We ran HSEsol on Li2Sn2BrCl5 in P1 and found that its transverse wave speed cT in a polycrystalline solid is 1.409 km s⁻¹ and its Debye temperature from elastic constants is 160.0 K.
We ran DFT (PBEsol) on Cs5NaH4F2 in Cmmm and found that its transverse wave speed cT in a polycrystalline solid is 1.367 km s⁻¹ and its Debye temperature from elastic constants is 150.1 K.